Computed values

RPBE//rev-vdW-DF2 run on reaction SiH3CH3* → CH3* + SiH3* on Si-terminated PtSi(011) (axes b < a < c) precovered with 4.4 PF3 per nm², A = 1.58 nm² (remark: the layer rearranges into a lower form than its reference; an adsorbed state may be short-lived; counts from the reactant's rearranged layer; the search may have missed a lower arrangement of the layer) finished: activation energy of the reverse reaction from the separately adsorbed products = 2.33 eV
LAK on r²SCAN geometries run on a-In–Ga–Zn–O with cation ratio In:Ga:Zn = 2:3:1, O atom (bonded to 1 In and 2 Ga; 3.79 Å from the defect) at an O vacancy holding one H (charge -1; as H on metal; the missing O was bonded to 1 In and 2 Ga; nearest metals In at 1.8 Å, Ga at 1.8 Å, Ga at 2.4 Å, Zn at 2.8 Å and In at 2.9 Å) (remark: such values missed their lab check; a learned potential made the glass; metals trap two of the electrons, and in HSE06 such forms are almost never as stable as charge +1) finished: ¹⁷O quadrupolar coupling constant C_Q = 5.43 MHz